Calculated properties

## ZrYOx glass (Zr:Y = 93:7)
r²SCAN+rVV10 results
remark: a learned potential made the glass
mean Born charge (O): -2.59 e
mean Born charge (Y): 4.00 e
mean Born charge (Zr): 5.18 e

## Hf-Si-O-N glass (cation ratio Hf:Si = 85:15, N/(N+O) = 0.5)
r²SCAN+rVV10 results
remark: a learned potential made the glass
mean Born charge (Hf): 4.87 e
mean Born charge (N): -3.17 e
mean Born charge (O): -2.65 e
mean Born charge (Si): 3.44 e

## Ta₀.₄₈Hf₀.₄Si₀.₁₂Ox glass
r²SCAN+rVV10 results
remark: a learned potential made the glass
mean Born charge (Hf): 5.05 e
mean Born charge (O): -2.32 e
mean Born charge (Si): 3.85 e
mean Born charge (Ta): 5.68 e

## Si-Al-O-N glass (cation ratio Si:Al = 89:11, N/(N+O) = 0.35)
r²SCAN+rVV10 results
remark: a learned potential made the glass
mean Born charge (Al): 2.74 e
mean Born charge (N): -2.13 e
mean Born charge (O): -1.78 e
mean Born charge (Si): 3.20 e

## Y₀.₇₂Al₀.₁₅Hf₀.₁₃Ox glass
r²SCAN+rVV10 results
remark: a learned potential made the glass
mean Born charge (Al): 2.76 e
mean Born charge (Hf): 4.67 e
mean Born charge (O): -2.35 e
mean Born charge (Y): 3.72 e

## amorphous Sb44S56
r²SCAN+rVV10 results
remark: a learned potential made the glass
mean Born charge (S): -2.22 e
mean Born charge (Sb): 2.82 e

## Si₀.₄₇B₀.₂₉Al₀.₁₆Ge₀.₀₈Ox glass
r²SCAN+rVV10 results
remark: a learned potential made the glass
mean Born charge (Al): 2.71 e
mean Born charge (B): 2.21 e
mean Born charge (Ge): 3.15 e
mean Born charge (O): -1.59 e
mean Born charge (Si): 3.20 e

## indium gallium zinc oxide glass (In₀.₇₁Ga₀.₁₆Zn₀.₁₃O₁.₄₃₅)
r²SCAN+rVV10 results
remark: a learned potential made the glass
mean Born charge (Ga): 2.99 e
mean Born charge (In): 3.26 e
mean Born charge (O): -2.15 e
mean Born charge (Zn): 2.19 e

## Zn₀.₃₅Si₀.₃W₀.₂Sn₀.₁₅Ox glass
r²SCAN+rVV10 results
remark: a learned potential made the glass
mean Born charge (O): -1.78 e
mean Born charge (Si): 3.34 e
mean Born charge (Sn): 3.99 e
mean Born charge (W): 4.62 e
mean Born charge (Zn): 2.21 e

## Al₀.₅₂Hf₀.₄₈Ox glass
r²SCAN+rVV10 results
remark: a learned potential made the glass
mean Born charge (Al): 2.94 e
mean Born charge (Hf): 4.77 e
mean Born charge (O): -2.20 e

## Ga-doped In₂O₃ glass (22 cation % Ga)
r²SCAN+rVV10 results
remark: a learned potential made the glass
mean Born charge (Ga): 2.97 e
mean Born charge (In): 3.25 e
mean Born charge (O): -2.13 e

## Ta₀.₅₈Ga₀.₁₉Ti₀.₁₆Nb₀.₀₇Ox glass
r²SCAN+rVV10 results
remark: a learned potential made the glass
mean Born charge (Ga): 3.36 e
mean Born charge (Nb): 5.77 e
mean Born charge (O): -2.44 e
mean Born charge (Ta): 6.17 e
mean Born charge (Ti): 5.04 e

## amorphous Ge17Si15As8Se60
r²SCAN+rVV10 results
remark: a learned potential made the glass
mean Born charge (As): 0.74 e
mean Born charge (Ge): 2.13 e
mean Born charge (Se): -1.28 e
mean Born charge (Si): 2.33 e

## amorphous Ge89Ti11 oxide
r²SCAN+rVV10 results
remark: a learned potential made the glass
mean Born charge (Ge): 3.36 e
mean Born charge (O): -1.71 e
mean Born charge (Ti): 4.02 e

## tin zinc oxide glass (Sn₀.₅₇Zn₀.₄₃O₁.₅₇)
r²SCAN+rVV10 results
remark: a learned potential made the glass
mean Born charge (O): -2.07 e
mean Born charge (Sn): 4.05 e
mean Born charge (Zn): 2.20 e

## Si₀.₇₅N₀.₂₅:H glass (40 at.% H, 2.065 g/cc)
r²SCAN+rVV10 results
remark: a learned potential made the glass
mean Born charge (H): -0.51 e
mean Born charge (N): -2.74 e
mean Born charge (Si): 1.37 e

## InSiGeOx glass (In:Si:Ge = 77:17:6)
r²SCAN+rVV10 results
remark: a learned potential made the glass
mean Born charge (Ge): 3.39 e
mean Born charge (In): 3.26 e
mean Born charge (O): -2.02 e
mean Born charge (Si): 3.22 e

## amorphous Zn66Hf17Sn17 oxide
r²SCAN+rVV10 results
remark: a learned potential made the glass
mean Born charge (Hf): 4.93 e
mean Born charge (O): -2.20 e
mean Born charge (Sn): 4.02 e
mean Born charge (Zn): 2.17 e

## tin indium oxide glass (Sn₀.₆₂In₀.₃₈O₁.₈₁)
r²SCAN+rVV10 results
remark: a learned potential made the glass
mean Born charge (In): 3.37 e
mean Born charge (O): -2.10 e
mean Born charge (Sn): 4.09 e

## TaZrOx glass (Ta:Zr = 88:12)
r²SCAN+rVV10 results
remark: a learned potential made the glass
mean Born charge (O): -2.53 e
mean Born charge (Ta): 6.25 e
mean Born charge (Zr): 5.60 e

## Si-Sr-O-N glass (cation ratio Si:Sr = 70:30, N/(N+O) = 0.67)
r²SCAN+rVV10 results
remark: a learned potential made the glass
mean Born charge (N): -2.34 e
mean Born charge (O): -2.01 e
mean Born charge (Si): 2.99 e
mean Born charge (Sr): 2.48 e

## Hf₀.₇Ta₀.₁₆Si₀.₁₄Ox glass
r²SCAN+rVV10 results
remark: a learned potential made the glass
mean Born charge (Hf): 4.99 e
mean Born charge (O): -2.36 e
mean Born charge (Si): 3.62 e
mean Born charge (Ta): 5.62 e

## Zr₀.₅Bi₀.₃Pb₀.₂Ox glass
r²SCAN+rVV10 results
remark: a learned potential made the glass
mean Born charge (Bi): 3.93 e
mean Born charge (O): -2.61 e
mean Born charge (Pb): 2.96 e
mean Born charge (Zr): 5.04 e

## In–As–Se glass (17 at.% In, 26 at.% As and 57 at.% Se)
r²SCAN+rVV10 results
remark: a learned potential made the glass
mean Born charge (As): 1.59 e
mean Born charge (In): 3.18 e
mean Born charge (Se): -1.68 e